Computed values

r2SCAN predicts that Sc2Zn3Ga (Pmm2, orthorhombic) has a log-log slope of magnetic moment versus volume of -0.68 and a bulk modulus of 86.4 GPa.